Compound	Space group	Case	Theory	Result
BaNi3Zn2	P6/mmm	-	WC	DOS near EF (about ±0.4 eV) 0.508 states/eV per atom
intermetallic CaMg₂Cu₂	I4/mmm	neutral Ca antisite on the Mg site, 25-atom cell	HSE06	DOS near EF (about ±0.4 eV) 0.392 states/eV per atom
intermetallic HfCo₄Ag	F-43m	Pb on the Ag site, 1 in 4	HSE06	DOS near EF (about ±0.4 eV) 0.391 states/eV per atom; spin polarization ratio near the Fermi energy -20.23 %; total spin moment ms of the cell 28.77 Bohr magnetons; largest atomic spin magnetic moment 2.083 Bohr magnetons
Cu₃AsS₄	P-43m	Pd on the As site, 1 in 4	rev-vdW-DF2	DOS near EF (about ±0.4 eV) 0.482 states/eV per atom
Pt2PdGe	Fmmm	neutral Pt vacancy (13-fold site), 32-atom cell	HSE06	DOS near EF (about ±0.4 eV) 0.244 states/eV per atom
Ba₃Nb₂O₇ (barium niobium oxide)	I4/mmm	-	HSE06	DOS near EF (about ±0.4 eV) 0.204 states/eV per atom
Sr₂Cu₃O₅ (strontium copper oxide)	Cmmm	S on the O site (site 2 of 3), 1 in 20	LDA	DOS near EF (about ±0.4 eV) 0.326 states/eV per atom
Y₂Pd₄ZnSi₃ (yttrium palladium zinc silicide)	P-4m2	neutral Y interstitial, 30-atom cell	optPBE-vdW	DOS near EF (about ±0.4 eV) 0.450 states/eV per atom